Compound  Space group  Case  Theory  Remark  Result
zincblende AlAs  F-43m  O_As defect, charge -1  r2SCAN  such values missed their lab check, which had only other elements  initial-state Al 2p binding-energy shift from the perfect crystal (mean over 2 atoms 1.8 Å from the defect's centre) 0.18 eV; initial-state Al 2p binding-energy shift from the perfect crystal (one atom 2.0 Å from the defect's centre) 0.10 eV; initial-state Al 2p binding-energy shift from the perfect crystal (one atom 3.1 Å from the defect's centre) -0.76 eV; initial-state Al 2p binding-energy shift from the perfect crystal (one atom 3.9 Å from the defect's centre) -0.30 eV; initial-state Al 2p binding-energy shift from the perfect crystal (mean over 2 atoms 4.1 Å from the defect's centre) -0.38 eV; initial-state Al 2p binding-energy shift from the perfect crystal (mean over 2 atoms 5.4 Å from the defect's centre) -0.42 eV
w-AlN  -  (Ge_Al + V_N) complex, charge +2  r2SCAN  such values missed their lab check, which had only other elements  initial-state Al 2p binding-energy shift from the perfect crystal (mean over 2 atoms 2.5 Å from the defect's centre) 1.66 eV; initial-state Al 2p binding-energy shift from the perfect crystal (one atom 2.7 Å from the defect's centre) 1.57 eV; initial-state Al 2p binding-energy shift from the perfect crystal (one atom 2.9 Å from the defect's centre) 0.93 eV
alpha-Al2O3  -  Sb_Al defect, charge 0  r2SCAN  such values missed their lab check, which had only other elements  initial-state Al 2p binding-energy shift from the perfect crystal (mean over 4 atoms 2.9 Å from the defect's centre) 0.05 eV
rhombohedral perovskite AlLaO3  -  (V_La + V_O) complex, charge -1  r2SCAN  such values missed their lab check, which had only other elements  initial-state Al 2p binding-energy shift from the perfect crystal (mean over 2 atoms 2.5 Å from the defect's centre) 0.02 eV; initial-state La 3d binding-energy shift from the perfect crystal (mean over 2 atoms 3.1 Å from the defect's centre) -0.16 eV; initial-state La 3d binding-energy shift from the perfect crystal (one atom 4.2 Å from the defect's centre) -0.33 eV; initial-state Al 2p binding-energy shift from the perfect crystal (one atom 4.3 Å from the defect's centre) -0.15 eV; initial-state La 3d binding-energy shift from the perfect crystal (one atom 6.6 Å from the defect's centre) -0.27 eV